Simulation summary

[HSEsol] EuHgPb (space group P6_3mc), (10-10) slab, 17.2 Å thick layer (remark: doubtful: it includes the strain energy of another functional's geometry): surface energy = 0.94 J/m2
[PET-OMat-S (machine-learned potential)] Y3Sb2S (space group P-3m1), (11-20) slab, 12.5 Å thick layer: surface energy = 0.90 J/m2
[DFT (PBEsol)] W5Mo7 (space group C2/m), (100) slab, 20.0 Å thick layer: surface energy = 3.33 J/m2
[MACE-MPA-0 (machine-learned potential)] Cd6S2Se3Te (space group P31m), (10-10) slab, 12.9 Å thick layer: surface energy = 0.24 J/m2
[r²SCAN+SOC] NaPdTl2F6 (space group I4/mmm), (100) slab, 11.9 Å thick layer (remark: doubtful: it includes the strain energy of another functional's geometry): surface energy = 0.35 J/m2
[DFT (r2SCAN)] PdAgSn2 (space group P-3m1), (10-10) slab, 10.8 Å thick layer: surface energy = 0.82 J/m2
[DFT (LDA)] Sr2MgSn (space group Fm-3m), (110) slab, 17.0 Å thick layer (remark: doubtful: it includes the strain energy of another functional's geometry): surface energy = 0.64 J/m2
[DFT (r2SCAN)] MgIrZn2 (space group I4/mmm), (100) slab, 5.7 Å thick layer: surface energy = 1.60 J/m2
[PET-OMat-S (machine-learned potential)] CaZn2Sb2 (space group Amm2), (010) slab, 12.9 Å thick layer: surface energy = 0.41 J/m2
[DFT (r2SCAN)] TaMoN2 (space group P-3m1), (11-20) surface, 4.3 Å film: surface energy = 2.73 J/m2
[DFT (PBEsol)] anatase TiO2 (space group I4_1/amd), (110) slab, 5.3 Å thick layer: surface energy = 1.05 J/m2; vs experiment: TiO2 (anatase, I41/amd): mean surface energy 0.74 J/m² (anhydrous surface)
[MACE-MPA-0 (machine-learned potential)] CaRuNiSi2 (space group I-4m2), (100) slab, 4.0 Å thick layer: surface energy = 1.47 J/m2
[N12] RbCdInCl6 (space group P312), (11-20) slab, 10.0 Å thick layer (remark: doubtful: it includes the strain energy of another functional's geometry): surface energy = 0.10 J/m2
[DFT (r2SCAN)] Zr8Cu (space group I4/mmm), (100) surface, 18.9 Å film: surface energy = 1.80 J/m2
[HISS] RuNi4Al5 (space group C2/m), (100) surface, 17.8 Å film (remark: doubtful: it includes the strain energy of another functional's geometry): surface energy = 2.06 J/m2
[DFT (PBEsol)] YRuRhSn (space group F-43m), (110) slab, 4.6 Å thick layer: surface energy = 1.34 J/m2